Simulation summary

Calculations on GeSSe in No. 156 (-1% [11-20] uniaxial strain) with r2SCAN+rVV10 yield a density of states within about 0.2 eV of the Fermi level of 0.166 states/eV per atom. With PBE+D2, we obtain for AlClO in No. 59 a theoretical smallest direct gap of 6.010 eV. Calculations on Al2InN3 in No. 8 with HSE06@PBE yield a theoretical smallest direct gap of 2.902 eV. With DFT (PBEsol), we obtain for K4HI3 in P4/mmm a formation energy of -1.2 eV per atom. With DFT (PBEsol), we obtain for pyrochlore Gd2Mo2O7 (-0.5% [001] uniaxial strain) a volume of 12 Å³ per atom. Calculations on Al2CoCu in No. 123 (at a pressure of 5 GPa) with EAM (force field) yield a volume of 13 Å³ per atom. Calculations on an atomically thin sheet of SbScSeTe2 (both in-plane lattice constants changed by +1%) with SevenNet-0 (machine-learned potential) (remark: without LO-TO splitting) yield a highest zone-center phonon of 200 cm⁻¹. With DFT (PBEsol), we obtain for Ag6SbSi in No. 25 a volume of 17 Å³ per atom. With MACE-MPA-0 (machine-learned potential), we obtain for Ge3HfSi2 in No. 119 (remark: doubtful: it relaxed to a cell whose proportions differ from the given one's by over 8%) a bulk modulus of 61 GPa. Calculations on 1T-Se2Sn in No. 164 with r2SCAN+rVV10 yield a lowest optical phonon at the zone centre (negative if imaginary) of 122.4 cm⁻¹. With PET-MAD-S 1.6+D3(BJ) (machine-learned potential), we obtain for Bi3SbS6 in R3m an elastic constant C44 of 20.36 GPa and a Poisson's ratio (Hill average) of 0.265. Calculations on Ca3Gd2Mg3 in No. 166 (+2.4% equibiaxial strain in (0001)) with DFT (PBEsol) yield a volume of 32 Å³ per atom.